{"compound": "otherwise adsorbate-free GaN(10-10) surface", "system": "reaction H* + H* → H2(g) (recombinative desorption) at two bonded surface atoms (B-H and N-H), slab model with a 1.32 nm² lateral cell", "method": "transition-state theory on HSE06-D3(BJ)//r²SCAN+rVV10", "remark": "r2SCAN+rVV10 missed its lab check on barriers", "log k (base 10, s⁻¹), 700 °C": 3.4, "log k (base 10, s⁻¹), 900 °C": 5.1, "log k (base 10, s⁻¹), 1100 °C": 6.3}
{"compound": "Zn3 cluster on Rh(111)", "system": "energetically best mounded or standing shape", "method": "GGA-PBEsol", "shortest Zn-Zn bond length in the cluster [Å]": 2.48, "shortest bond length to surface Rh [Å]": 2.46, "Q_Bader of the cluster [e]": 0.62, "Hirshfeld-partitioned net spin moment on the supported cluster [Bohr magnetons]": 0.0, "adhesion energy relative to the free cluster frozen in its supported geometry (positive = bound) [eV]": 4.47}
{"compound": "cuprite (copper(I) oxide)", "system": "(N_O + Zn_Cu) complex, charge 0, C3v symmetry, local vibrational mode: the 2nd highest of 2, 2-fold degenerate", "method": "PBEsol at r²SCAN's lattice", "remark": "its lab check passed, but had no case like this", "harmonic vibrational frequency [cm^-1]": 684}
{"compound": "amorphous In-Ga-Zn oxide (In:Ga:Zn = 1:1:2)", "system": "O atom (neighbours Zn at 1.83 Å (which has 4 O), Zn at 1.90 Å (4 O), In at 2.04 Å (5 O)), defect-free, quenched sample 6, 1 eV broadening, energy scale calibrated to ZnO's measured peak", "method": "r²SCAN with half a core hole", "remark": "such values missed their lab check; a learned potential made the glass", "O K-edge XANES onset energy at σ = 0.25 Mb [eV]": 531.91, "normalized first moment of the O K-edge XAS spectrum over 528–548 eV [eV]": 538.55, "energy position E_max of the only O K-edge XAS maximum [eV]": 537.1}
{"compound": "gas-phase dissociative ionization e⁻ + Zr(SiH3)(NMe2)3 → Zr(SiH3)(NMe2)2 + NMe2⁺ (rearranged) + 2 e⁻", "method": "ωB97M-V//ωB97X-D3(BJ)", "remark": "not checked against measurements", "0 K thermochemical threshold energy [eV]": 9.80}
{"compound": "gas-phase dissociative ionization e⁻ + CoCp(CO)(NMe3) → CoCp(CO) + NMe3⁺ + 2 e⁻", "method": "ωB97M-V//ωB97X-D3(BJ)", "remark": "not checked against measurements; a ground state's spin is unsure", "0 K thermochemical threshold energy [eV]": 8.39}
{"compound": "fully passivated Si(100)-2×1 with one OH on each dimer atom along one side of the row and one H on each along the other", "system": "gain peak (mostly the O-H stretch of OH bonded to Si) in the infrared difference spectrum (after less before, reacting groups only, field normal to the surface, 20 cm-1 line width) of the step O-H* + O-MoO2Cl* → (O)2MoO2* + HCl (earlier: MoO2Cl2 binds at O-H and loses Cl as HCl), computational cell 1.2 nm² in area", "method": "r²SCAN+rVV10", "remark": "the product may have lower forms", "harmonic frequency [cm^-1]": 3800}
{"compound": "Pt(CH3)3Cp adsorbed on Si-terminated PtSi(011) (axes b < a < c) precovered with 3.8 N(CH3)2 per nm²", "system": "slab area 1.58 × 10⁻¹⁴ cm² per cell", "method": "optB88-vdW//rev-vdW-DF2", "remark": "the same calculation in rev-vdW-DF2 missed its lab check on clean surfaces; it binds differently on the clean surface", "weakening of adsorption relative to the clean surface (positive if weaker) [eV]": 0.19}